1. ordered GaP0.2As0.6Sb0.2 (#44), (010) surface, 4.0 Å thick film: HSE03 IP 5.10 eV
2. Ca6Si2O (#14), Ti-for-Ca substitution (TiCa) (site 1 of 3), 1/24 substitution: HSE06 calculated maximum gap around the Fermi energy 0.669 eV, calculated gap between the highest occupied and lowest unoccupied levels 0.669 eV, total spin moment m_s of the cell 2 Bohr magnetons, max. atomic spin moment m_s 1.428 Bohr magnetons